Computed values

When a magnesium-on-titanium substitution complexed with a fluorine-on-oxygen substitution (Mg_Ti–F_O) in rutile TiO2 (charge 0, spin 1/2, about C1 symmetry, nucleus: Ti with 6 O at 1.85 to 2.11 Å, 2.11 Å from the atom with the most spin) is calculated with HSE06 (remark: this charge is never the stable one), the principal ⁴⁷Ti hyperfine value (smallest in size) is 2.73 MHz, the principal ⁴⁷Ti hyperfine value (middle in size) is 3.14 MHz, the principal ⁴⁷Ti hyperfine value (largest in size) is 3.39 MHz and the core-polarization part of the isotropic ⁴⁷Ti hyperfine coupling is -1.09 MHz.